With r2SCAN, we obtain for Fe2Ge3 [R-3c, rhombohedral] an average volume per atom of 16 Å^3/atom.

Calculations on AlNaK2O3 [C2/m, monoclinic] with r2SCAN yield a formation enthalpy of -2.2 eV/atom.

With r2SCAN+rVV10, we obtain for ZnLiNaTe2 [P3m1, trigonal] a bulk modulus K of 30 GPa.

Calculations on CoMgGe [P4/nmm, tetragonal] with r2SCAN+rVV10 yield a volumetric mass density of 5.74 g cm⁻³, an energy relative to competing phases of 2 meV/atom, a cohesive energy (E_coh) of 3.84 eV/atom and a N(E_F) of 0.41 per eV per atom.

Calculations on rubidium thioarsenate [I-43m, cubic] with AFQMC on cohesion (against r2SCAN) yield a ΔE_coh (AFQMC − DFT) of 0.09 eV/atom.

Calculations on Ga3Fe3Mn2 [Cm, monoclinic] with r2SCAN yield an elastic shear modulus of 48 GPa and a Young's modulus of 127 GPa.

Calculations on Pd4SrSi [Pnma, orthorhombic] with r2SCAN yield a formation enthalpy of -0.7 eV/atom.

Calculations on tribarium diarsenate [R-3m, rhombohedral] with HSE06 yield a calculated band gap of 6.3 eV.

With PBEsol, we obtain for Ti4Cr2Ge5 [Ibam] a bulk modulus K of 163 GPa.

With r2SCAN+rVV10, we obtain for BiGa8Sb7 [F-43m, cubic] a formation enthalpy of -0.2 eV/atom.

Calculations on Ni2Mn [P4/mmm, tetragonal] (double counting: fixed, bands: pbesol, kelvin: 600) with PBEsol+DMFT at 600 K with a fixed double counting yield a magnetic-ion PDOS normalized to the total DOS at the poorer DMFT gap edge (0 when the gap is absent or determined by a wide band) of 0.00 %.

Calculations on chalcopyrite magnesium germanium diarsenide with r2SCAN+rVV10 yield a volumetric mass density of 4.20 g cm⁻³, an energy relative to competing phases of 13 meV/atom and a cohesive energy (E_coh) of 3.35 eV/atom.

Calculations on SrMg2N2 [P-3m1] with r2SCAN yield a bulk modulus K of 102 GPa.

Calculations on BeZn3Te4 [P-43m, cubic] with r2SCAN yield an elastic shear modulus of 28 GPa and a Young's modulus of 72 GPa.

With r2SCAN, we obtain for Pt4CaSi2 [P42/mnm, tetragonal] a formation enthalpy of -0.9 eV/atom.

With r2SCAN, we obtain for a Sn2Zn2Sb3N(100) slab [C2, monoclinic] a specific surface energy of 0.4 J/m².

Calculations on a Ni2GdB2(112) slab [I4/mmm, tetragonal] with r2SCAN yield a specific surface energy of 1.9 J/m².

Calculations on AgLaBaS3 [Pnma, orthorhombic] with r2SCAN+rVV10 yield a volumetric mass density of 5.12 g cm⁻³, an energy relative to competing phases of -20 meV/atom and a cohesive energy (E_coh) of 5.08 eV/atom.

Calculations on Ag2HgGeSe4 [I-42m] with r2SCAN yield a bulk modulus K of 49 GPa.

With r2SCAN+rVV10, we obtain for an IrRa2O5(001) slab [Pnma, orthorhombic] a specific surface energy of 0.6 J/m².

Calculations on magnesium carbodiimide [I-42d, tetragonal] with r2SCAN yield an electronic part of the relative permittivity at the r²SCAN level of 2.74.

Calculations on a Mn2TiB4(110) slab [Immm, orthorhombic] with r2SCAN yield a vacuum work function of 4.6 eV.

Calculations on AlKTe2 [I4/mcm, tetragonal] with r2SCAN yield a calculated band gap of 2.2 eV.

With derived from the RPA on the spins' coupling (on r2SCAN+U's orbitals), we obtain for V2HfO6 [C2/m, monoclinic] (remark: too small to rank the orders) a RPA energy of the ferromagnetic state relative to the most stable antiparallel order of 0.6 meV per magnetic atom.